amorphous InGaZnO4 with 6.9 OH/nm², band of the bend of OH bonded to Ga and In (the higher in wavenumber of 2 such; one mode per cell) at the reacting site after the step O-MoO2Cl* + H2O → O-MoO2(OH)* + HCl (earlier: MoO2Cl2 binds at O-H and loses Cl as HCl), 1.2 nm² per periodic cell | PBEsol (remark: not checked against measurements; one small patch, and a learned potential made the glass; the product may have lower forms) | infrared intensity (per cell, field normal to the surface) 1.9 km/mol
adsorbate-free W(110), C atom (in C6H14N; bonded to H, N and 2 C; one of 2 alike) of the adsorbed product of the step SiH3(NiPr2) → SiH3* + NiPr2*, surface concentration Γ = 0.88 nm⁻² | PBEsol ΔSCF on r²SCAN+rVV10 geometries (remark: not checked against measurements; the product may have lower forms) | core-level C 1s binding-energy shift (relative to C bonded to H, N and 2 C in gaseous SiH3(NiPr2), after adding the adsorbate-free surface's work function) -0.96 eV